{"compound": "monoclinic LiNiS₂Se₂", "space_group": "P2/m, monoclinic", "method": "PET-OMat-S (machine-learned potential)", "volume [Å^3/atom]": 18.2}